Simulation summary

1. amorphous InGaZnO4 (a-InGaZnO4), O atom (bonded to 3 In and 1 Zn; 2.72 Å from the defect) at an O vacancy holding two H (charge +2; as one H on metal and a hydroxyl; the missing O was bonded to 3 In and 1 Zn; nearest metals In at 2.0 Å, In at 2.3 Å, In at 2.4 Å, Zn at 2.4 Å and Zn at 3.0 Å): r²SCAN (remark: such values missed their lab check; a learned potential made the glass) ¹⁷O quadrupolar coupling constant C_Q 1.47 MHz, asymmetry parameter η of the electric field gradient tensor 0.68